{"formula": "strontium thallium aluminum selenide SrTlAlSe4", "sg": "P4/nbm", "xc": "MACE-MPA-0 (machine-learned potential)", "formation energy per atom [eV per atom]": -1.01}
{"formula": "V8Ni intermetallic", "sg": "I4/mmm", "xc": "MACE-MPA-0 (machine-learned potential)", "compression modulus [GPa]": 193}
{"formula": "barium lanthanum tantalum oxide Ba2LaTaO6", "sg": "C2/m", "xc": "CHGNet 0.3.0 (machine-learned potential)", "volume [Å³ per atom]": 16.6}
{"formula": "Cu2Co7Ni intermetallic", "sg": "P3m1", "case": "at 20 GPa", "xc": "EV93", "magnetic moment [μB per atom]": 1.16}
{"formula": "ordered In0.8Ga0.2P", "sg": "I-4", "xc": "r²SCAN+SOC", "m_h* (harmonic average over directions) [m₀]": 0.187}
{"formula": "caesium uranyl chloride", "sg": "C2/m", "case": "+4.5% biaxial strain in the (010) plane", "xc": "PBEsol+U+SOC", "calculated E_g^dir [eV]": 2.892}
{"formula": "CuIn6Sb2", "sg": "P-62m", "xc": "DFT-LDA", "remark": "doubtful", "density of states within about 0.2 eV of the Fermi energy [states/eV per atom]": 0.484}
{"formula": "Br2 C4 F6 Te1", "sg": "C2/c", "case": "at 6 GPa", "xc": "r²SCAN+D3(BJ)", "electron effective mass m* [m₀]": 2.33}